Computed values

amorphous SiO2 with 4.1 OH/nm², reaction O-H* + InCp → O-In* + CpH (InCp = (cyclopentadienyl)indium) at a full inhibitor layer of (dimethylamino)trimethylsilane (bound by SiMe3(NMe2) + H* → SiC3H9* + C2H7N; 2.8 per nm²), less one molecule per cell,, 1.45 nm² cell | ωB97M-V//r²SCAN+rVV10 (remark: not checked against measurements; one patch of a glass that a learned potential made; the slab has a lower form) | TS energy relative to separated reactants 0.47 eV | activation barrier relative to the adsorbed state 1.13 eV | shift of the transition-state energy by the inhibitor, inhibited less uninhibited surface, each at its best site 0.32 eV | energy of the adsorbed products relative to the separated reactants -0.41 eV | reaction energy between isolated reactants and isolated products 0.14 eV
bare (110) face of tungsten, reaction [CH2O]* + Ru(EtCp)2 → EtCp* + [CH2O]Ru(EtCp)* (Ru(EtCp)2 = bis(ethylcyclopentadienyl)ruthenium) at a full inhibitor layer of trimethoxy(propyl)silane (bound by Si(nPr)(OMe)3 → SiC5H13O2* + CH2O* + ½ H2; 2.0 per nm²), 1.48 nm² cell | rev-vdW-DF2//r²SCAN+rVV10 (remark: not checked against measurements; from a constrained structure, not a true saddle) | TS energy relative to separated reactants 4.90 eV | activation barrier relative to the adsorbed state 5.82 eV
amorphous HfO2 with 6.7 OH/nm², reaction O-[C6H11]* + MoO2Cl2 → O-MoOCl2(O[C6H11])* at a full inhibitor layer of 3-hexyne (bound by hexyne + H* → C6H11*; 2.5 per nm²), 1.19 nm² cell | rev-vdW-DF2//r²SCAN+rVV10 (remark: not checked against measurements; from a constrained structure, not a true saddle; one patch of a glass that a learned potential made) | TS energy relative to separated reactants 1.09 eV | activation barrier relative to the adsorbed state 1.41 eV
clean TiN(100) surface, reaction [C4H12NSi]* + Mo(NMe2)4 → NMe2* + [C4H12NSi]Mo(NMe2)3* (Mo(NMe2)4 = tetrakis(dimethylamido)molybdenum) at a full inhibitor layer of bis(dimethylamino)dimethylsilane (bound by SiMe2(NMe2)2 → SiC4H12N* + C2H6N*; 1.1 per nm²), 1.78 nm² cell | optB88-vdW//r²SCAN+rVV10 (remark: not checked against measurements; a higher saddle may lie on the way; from a constrained structure, not a true saddle) | TS energy relative to separated reactants 3.33 eV
bare (0001) face of ruthenium, reaction Hf(OtBu)4 → Hf(OtBu)3* + OtBu* (Hf(OtBu)4 = tetrakis(tert-butoxo)hafnium) at a full inhibitor layer of butanethiol (bound by BuSH → C4H9S* + ½ H2; 5.7 per nm²), less one molecule per cell,, 1.57 nm² cell | optB88-vdW//r²SCAN+rVV10 (remark: not checked against measurements; from a constrained structure, not a true saddle; the inhibitors move aside, over an unknown barrier) | TS energy relative to separated reactants 5.47 eV | activation barrier relative to the adsorbed state 6.62 eV | shift of the transition-state energy by the inhibitor, inhibited less uninhibited surface, each at its best site 7.40 eV
amorphous Al2O3 with 7.2 OH per nm², reaction Hf(OtBu)4 → Hf(OtBu)3* + OtBu* (Hf(OtBu)4 = tetrakis(tert-butoxo)hafnium), 2.22 nm² cell | rev-vdW-DF2//r²SCAN+rVV10 (remark: r2SCAN+rVV10 missed its lab check on barriers; one patch of a glass that a learned potential made; the saddle may be that of another motion; the slab has a lower form) | TS energy relative to separated reactants -0.83 eV
a-Si3N4 with 4.3 NH2/nm² and 4.3 NH/nm², reaction RuO4 → RuO4* (in which the surface's Si-N bond parts) at a full inhibitor layer of acetic acid (bound by AcOH + NH2* → C2H3O2* + NH3; 4.3 per nm²), less one molecule per cell,, 1.16 nm² cell | rev-vdW-DF2//r²SCAN+rVV10 (remark: not checked against measurements; from a constrained structure, not a true saddle; its edge-sharing tetrahedra may be unusually reactive; one patch of a glass that a learned potential made; other bonds change too; the slab has a lower form; the true top may be higher) | TS energy relative to separated reactants 1.29 eV | activation barrier relative to the adsorbed state 1.85 eV | shift of the transition-state energy by the inhibitor, inhibited less uninhibited surface, each at its best site 0.96 eV
amorphous Si44N62H26 (a model of SiN:H at 20 at.% H concentration), reaction Si-H + H2S → Si-SH + H2 of one molecule with one Si-H bond, at one 1.47 Å bond picked as typical, with the attacked Si bonded to 1 H and 3 N, and the leaving H to 1 Si | r²SCAN on r²SCAN+rVV10 geometries (remark: barely checked against measurements; the glass is a bond-switching model; other bonds change too; probably about 0.2 eV too low, to judge by coupled cluster on molecules; leaves out any barrier to the bond's final parting) | energy of the transition state with respect to the separated reactants (free molecule and glass) 2.37 eV | activation energy relative to the molecule's lowest-energy state next to the bond 1.65 eV